Simulation summary

DFT (r2SCAN) run on Ag8Zn2Ga [C2/m] finished: volume = 16.6 Å³ per atom
r2SCAN+rVV10 run on Fe4Co3 (0001) [R-3m], film thickness 17.0 Å (remark: doubtful) finished: density of states within about 0.2 eV of the Fermi level = 0.359 states/eV per atom, spin polarisation near the Fermi level = -36.96 %
DFT (r2SCAN) run on Ac4CuAg3O4SeS3 [Cm] finished: volume = 20.1 Å³ per atom
DFT-LDA run on Y3CBi (100) [P4/mbm], film thickness 6.9 Å (remark: doubtful: it includes the strain energy of another functional's geometry) finished: surface energy = 1.21 J/m²
DFT (PBEsol) run on Hf4Zr2CN5 [C2/m], N-site As (AsN) (site 2 of 3), 1 of 15 replaced finished: substitution energy = 4.93 eV
r2SCAN+rVV10 run on W2Mo2STe7 [Cm] finished: lattice constant a = 28.91 Å, lattice constant b = 3.494 Å, lattice constant c = 6.050 Å, density = 8.249 g/cm³, mean distance to the nearest neighbour = 2.647 Å, mean distance from S to its 3 nearest neighbours = 2.439 Å
SevenNet-l3i5 (machine-learned potential) run on SrYCuS3 [P21/m] finished: shear modulus (Hill average) = 29.48 GPa, Young's modulus (Hill average) = 75.42 GPa, Poisson's ratio (Hill average) = 0.279, longitudinal speed of sound in a polycrystal = 4.865 km/s, transverse speed of sound in a polycrystal = 2.692 km/s, elastic Debye temperature = 314.5 K
hybrid DFT (HSE06) run on NiPt [C2/m], Ni-site Ag (AgNi) (next to 4 Ni and 8 Pt), 1 of 16 replaced (remark: doubtful: the cells may be in different spin or electronic states, so their differences needn't come from the stated change) finished: density of states within about 0.4 eV of the Fermi level = 0.353 states/eV per atom, spin polarisation near the Fermi level = -25.48 %, net spin moment of the cell = 18.99 μB, largest spin moment on one atom = 1.334 μB
hybrid DFT (HSE06) run on Sr2CaNAs [Imma], P substituting for As, 1 in 8 finished: lattice constant a = 7.159 Å, lattice constant b = 9.442 Å, lattice constant c = 7.242 Å, mean distance from the doped site to its 11 nearest neighbours = 3.447 Å, change in volume per atom = -0.348 %
DFT-LDA run on Sn6SiGe7 [R3m] (remark: doubtful: it includes the strain energy of another functional's geometry) finished: energy of formation = 0.10 eV per atom
r2SCAN+rVV10 run on Ti6Ni7 [R-3m] finished: density of states within about 0.4 eV of the Fermi level = 1.014 states/eV per atom
LAK run on YSc4InN6 [Pm], neutral Sc vacancy (VSc) (site 4 of 4), supercell size: 24 atoms, reference: pure elements (remark: doubtful: it includes the strain energy of another functional's geometry) finished: defect formation energy = 9.93 eV
DFT (r2SCAN) run on Sc2GeS (10-10) [R-3m], film thickness 5.4 Å finished: surface energy = 1.65 J/m²
DFT (r2SCAN) run on ZnO (001) [Pnma], film thickness 7.8 Å finished: calculated band gap = 1.76 eV [experimental value: bulk ZnO (P63mc): band gap = 3.2 eV (300 K)]
vdW-DF-cx run on PdCu2Sn2 (11-20) [P-6m2], film thickness 8.8 Å finished: work function = 4.67 eV
DFT (PBEsol) run on NdAuSb2 (100) [P4/nmm], film thickness 6.6 Å finished: net moment = 0.85 μB per atom